{"formula": "fluorite CdF2", "xc": "r2SCAN+D4", "calculated band gap [eV]": 3.8, "expt.": "band gap = 8.0 eV (approximate value)"}